the first-order saddle point on the gas-phase protolysis pathway from Sn(CH3)4 + CH3SH to Sn(CH3S)(CH3)3 + CH4 (singlet path) was studied in ωB97X-D3(BJ), where its magnitude of ν_imag equals 1392 1/cm and its sum of Hirshfeld atomic charges Σq over the fragment from reactant 1 equals 0.18 e.
Within ωB97X-D3(BJ), the transition state of the gas-phase addition Ta((CH3)3CN)(N(CH3)2)3 + SiH4 → Ta((CH3)3CNH)(N(CH3)2)3(SiH3) (singlet path) is found to have a magnitude of ν_imag of 1501 1/cm, a length of the additional Ta-H bond between the two reactants of 1.93 Å, an order of the additional tantalum-hydrogen bond between the two reacting species from Mayer analysis of 0.25 and a sum of Hirshfeld atomic charges Σq over the fragment from reactant 1 of 0.11 e.
the first transition state in the aqueous cleavage of the Zn-O bond of Zn(OH)(H2O)2-OZn(OH)(H2O)2 (a cluster model of an oxide of In, Ga, Zn or Sn, such as IGZO or ITO) by H2PO4⁻ (3 further explicit waters, etchant at 1 mol/L, a path on which the metal first binds the new group; at this point: Zn-O forms) was studied in B3LYP-D4/C-PCM, where its magnitude of the imaginary frequency ν‡ equals 87 1/cm and its Zn···O distance for the bond being formed equals 2.697 Å.
the transition state for the gas-phase ligand-exchange reaction SiH3N(CH3)2 + SnCl4 → SiH2ClN(CH3)2 + SnHCl3 (singlet path) was studied in ωB97X-D3(BJ), where its magnitude of ν_imag equals 163 1/cm and its sum of Hirshfeld atomic charges Σq over the fragment from reactant 1 equals 0.11 e.
the gas-phase transition state leading from IrH(PF3)3 and HCl to the oxidative-addition product IrH2Cl(PF3)3 (singlet path) was studied in ωB97X-D3(BJ), where its magnitude of ν_imag equals 550 1/cm and its sum of Hirshfeld atomic charges Σq over the fragment from reactant 1 equals 0.04 e.
the first-order saddle point on the gas-phase protolysis pathway from Ti(CH3O)3Cl + CH3OH to Ti(CH3O)4 + HCl (singlet path) was studied in ωB97X-D3(BJ), where its magnitude of ν_imag equals 385 1/cm and its sum of Hirshfeld atomic charges Σq over the fragment from reactant 1 equals -0.07 e.
Within ωB97X-D3(BJ), the transition state of the gas-phase reaction Mo(cyclo[CH2CHCHCHCHCHCH])(CO)2 + Si(NH2)(OSiH3)3 → MoH(NHSi(OSiH3)3)(cyclo[CH2CHCHCHCHCHCH])(CO)2 (singlet path; second reactant: a molecular model of an amino group on oxide; surface modeled: silicon oxynitride) is found to have a magnitude of ν_imag of 982 1/cm, a length of the additional C-H bond between the two reactants of 1.61 Å, an order of the additional carbon-hydrogen bond between the two reacting species from Mayer analysis of 0.23 and a sum of Hirshfeld atomic charges Σq over the fragment from reactant 1 of 0.26 e.
the gas-phase transition state leading from CoCl2 and CH3CH2I to the oxidative-addition product Co(C2H5)Cl2I (doublet path) was studied in ωB97X-D3(BJ), where its magnitude of ν_imag equals 155 1/cm, its length of the additional Co-H bond between the two reactants equals 1.90 Å, its order of the additional cobalt-hydrogen bond between the two reacting species from Mayer analysis equals 0.18, its sum of Hirshfeld atomic charges Σq over the fragment from reactant 1 equals -0.29 e and its net spin population (α − β) on the first reactant moiety equals 1.04.
the transition state of the gas-phase protolysis SiH2ClF + HF → SiH2F2 + HCl (singlet path) was studied in ωB97X-D3(BJ), where its magnitude of ν_imag equals 240 1/cm and its sum of Hirshfeld atomic charges Σq over the fragment from reactant 1 equals -0.11 e.
the transition state for the gas-phase ligand-exchange reaction PtHCl(CO)2 + SiH4 → PtH2(CO)2 + SiH3Cl (singlet path, step 2 of 2) was studied in ωB97X-D3(BJ), where its magnitude of ν_imag equals 204 1/cm, its length of the additional Pt-Si bond between the two reactants equals 2.55 Å, its order of the additional platinum-silicon bond between the two reacting species from Mayer analysis equals 0.51 and its sum of Hirshfeld atomic charges Σq over the fragment from reactant 1 equals 0.06 e.
the transition state of the gas-phase abstraction Ru(cymene)(chd) + CH3 → Ru(cyclo[C(CH(CH3)2)CHCHC(CH2)CHCH])(chd) + CH4 (doublet path; chd: 1,3-cyclohexadiene, cymene: p-cymene) was studied in ωB97X-D3(BJ), where its magnitude of ν_imag equals 1790 1/cm, its sum of Hirshfeld atomic charges Σq over the fragment from reactant 1 equals 0.00 e and its net spin population (α − β) on the first reactant moiety equals 0.48.
the gas-phase transition state leading from NiCl2 and CH3CH2I to the oxidative-addition product Ni(C2H5)Cl2I (triplet path) was studied in ωB97X-D3(BJ), where its magnitude of ν_imag equals 143 1/cm, its sum of Hirshfeld atomic charges Σq over the fragment from reactant 1 equals -0.28 e and its net spin population (α − β) on the first reactant moiety equals 1.99.
the gas-phase transition state of Co(CH2CHCH2)(CO)2 + N2O -> CoO(CH2CHCH2)(CO)2 + N2 (O transfer) (singlet path) was studied in ωB97X-V (remark: spin-contaminated), where its magnitude of ν_imag equals 641 1/cm, its sum of Hirshfeld atomic charges Σq over the fragment from reactant 1 equals 0.43 e and its magnitude of the fragment spin population of reactant 1 equals 0.82.
the transition state for the gas-phase ligand-exchange reaction RuF5 + GeH4 → RuHF4 + GeH3F (quartet path) was studied in ωB97X-D3(BJ), where its magnitude of ν_imag equals 286 1/cm, its length of the additional Ru-Ge bond between the two reactants equals 2.96 Å, its order of the additional ruthenium-germanium bond between the two reacting species from Mayer analysis equals 0.19, its sum of Hirshfeld atomic charges Σq over the fragment from reactant 1 equals -0.27 e and its net spin population (α − β) on the first reactant moiety equals 3.01.
the first transition state in the aqueous cleavage of the Ti-O bond of Ti(OH)3-OTi(OH)3 (a cluster model of TiO2) by HCl (3 further explicit waters, etchant at 1 mol/L, its parts already together, a path on which the metal first binds the new group; at this point: Ti-Cl forms) was studied in B3LYP-D4/C-PCM, where its magnitude of the imaginary frequency ν‡ equals 78 1/cm.
Within ωB97X-D3(BJ), the transition state of the gas-phase silylation Ti(CH3)2Cp2 + Si2H6 → Ti(SiH3)(CH3)Cp2 + SiH3CH3 (singlet path) is found to have a magnitude of ν_imag of 72 1/cm and a sum of Hirshfeld atomic charges Σq over the fragment from reactant 1 of 0.56 e.
the gas-phase protonolysis TS for RuF5 + (CH3)2NNH2 → Ru(CH3N(CH3)NH)F4 + HF (doublet path) was studied in ωB97X-D3(BJ), where its magnitude of ν_imag equals 822 1/cm, its sum of Hirshfeld atomic charges Σq over the fragment from reactant 1 equals -0.64 e and its net spin population (α − β) on the first reactant moiety equals 1.10.
the transition state for the gas-phase ligand-exchange reaction Ti(CH3)Cl3 + BCl3 → TiCl4 + BCl2CH3 (singlet path) was studied in ωB97X-D3(BJ), where its magnitude of ν_imag equals 247 1/cm, its length of the additional Ti-Cl bond between the two reactants equals 2.81 Å, its order of the additional titanium-chlorine bond between the two reacting species from Mayer analysis equals 0.25 and its sum of Hirshfeld atomic charges Σq over the fragment from reactant 1 equals -0.21 e.
the transition state of the gas-phase ligand exchange HfCl4 + BBr3 → HfBrCl3 + BBr2Cl (singlet path, step 1 of 2) was studied in ωB97X-D3(BJ), where its magnitude of ν_imag equals 159 1/cm and its sum of Hirshfeld atomic charges Σq over the fragment from reactant 1 equals -0.07 e.
Within ωB97X-D3(BJ), the transition state of the gas-phase abstraction Rh(C2H4)2(acac) + F → Rh(CH3C(O)CHC(CH2)O)(C2H4)2 + HF (doublet path; acac: acetylacetonate) is found to have a magnitude of ν_imag of 1026 1/cm, a length of the additional Rh-F bond between the two reactants of 2.33 Å, an order of the additional rhodium-fluorine bond between the two reacting species from Mayer analysis of 0.34, a sum of Hirshfeld atomic charges Σq over the fragment from reactant 1 of 0.27 e and a net spin population (α − β) on the first reactant moiety of 0.93.
Within ωB97X-D3(BJ), the transition state for the gas-phase ligand-exchange reaction SnH3Cl + AlH3 → SnH4 + AlH2Cl (singlet path) is found to have a magnitude of ν_imag of 158 1/cm, a length of the additional Sn-Al bond between the two reactants of 3.17 Å, an order of the additional tin-aluminum bond between the two reacting species from Mayer analysis of 0.17 and a sum of Hirshfeld atomic charges Σq over the fragment from reactant 1 of 0.12 e.
the transition state of the gas-phase oxidative addition CuCp + H2O → CuHCp(OH) (singlet path) was studied in ωB97X-D3(BJ), where its magnitude of ν_imag equals 725 1/cm and its sum of Hirshfeld atomic charges Σq over the fragment from reactant 1 equals 0.26 e.
Within ωB97X-D3(BJ), the first-order saddle point on the gas-phase protolysis pathway from Si(OCH3)4 + CH3SH to Si(OCH3)3(SCH3) + CH3OH (singlet path) is found to have a magnitude of ν_imag of 327 1/cm and a sum of Hirshfeld atomic charges Σq over the fragment from reactant 1 of 0.06 e.
the VOCl3 + SiHCl3 → VO(SiCl3)Cl2 + HCl silylation transition state in the gas phase (singlet path) was studied in ωB97X-D3(BJ), where its magnitude of ν_imag equals 446 1/cm, its length of the additional V-H bond between the two reactants equals 1.92 Å, its order of the additional vanadium-hydrogen bond between the two reacting species from Mayer analysis equals 0.18, its length of the additional Cl-Si bond between the two reactants equals 2.90 Å, its order of the additional chlorine-silicon bond between the two reacting species from Mayer analysis equals 0.12 and its sum of Hirshfeld atomic charges Σq over the fragment from reactant 1 equals -0.06 e.